(101) α-cristobalite SiO2 bearing 4.9 NH2 groups per nm², etch step (*O)SiF3 + HCl(g) → *OH + SiClF3(g) (HCl breaking the last Si-O back bond; once the site has reacted with 2 HF), computational cell spanning 1.63 nm² in the surface plane
functional: transition-state theory on HSE06-D3(BJ)//r2SCAN+rVV10 with a ωB97M-V cluster correction
remark: r2SCAN+rVV10 missed its lab check on barriers; a higher saddle may lie on the way; the surface is metastable, as it has a lower form
log10 of the rate of crossing the barrier in s⁻¹ (from the gas at 1 Torr, per free site, 250 °C): -8.3
log10 of the rate of crossing the barrier in s⁻¹ (from the gas at 1 Torr, per free site, 600 °C): -4.1